First-principles data

zinc-blende gallium arsenide, point defect W_{i}, charge +1, spin 1/2, about C3v symmetry, nucleus: As with 4 Ga at 2.37 to 2.46 Å, 5.11 Å from the atom with the most spin by PBEsol on HSE06 geometries (remark: the isotropic part lacks core polarization; in a test radical the isotropic part was over 25% off the all-electron value) -> isotropic part of the ⁷⁵As hyperfine interaction 67.2 MHz, ⁷⁵As dipolar hyperfine coupling A_dip (A∥ = A_iso + 2A_dip) 15.6 MHz